Calculated properties

Q: What does PET-OMat-S (machine-learned potential) give for SrNaIn2 in Fm-3m?
A: The average volume per atom is 30 Å3/atom.

Q: What does GFN1-xTB (tight binding) give for zinc-blende GaP in F-43m (+2% uniaxial strain along [110], other dimensions held)?
A: The lowest ω_opt(Γ) (< 0 if imaginary) is 283.0 cm-1.

Q: What does PET-OMAD-S+D3(BJ) (machine-learned potential) give for HfPtSe4 in P2/m?
A: The G_VRH is 25.46 GPa and the Young's modulus E in the Hill approximation is 65.22 GPa.

Q: What does GFN1-xTB (tight binding) give for TiSi6C7 in R3m?
A: The effective mass of electrons is 1.67 m_0.

Task: estimate the r2SCAN+rVV10 result for Y2AlN3 in P-3m1 (at 8 GPa).
Answer: direction-averaged hole mass mh (harmonic mean) 0.432 m_0

Task: estimate the PBE result for KLaSn2O6 in I-42m.
Answer: effective mass of electrons 0.31 m_0

Task: estimate the MACE-MPA-0 (machine-learned potential) result for Ni2PAs in C2/m (remark: without LO-TO splitting).
Answer: maximum zone-center phonon frequency (no LO-TO splitting) 324 cm-1

Q: What does LDA give for La2AgInSb4 in P-4m2?
A: The E_form is -0.7 eV/atom.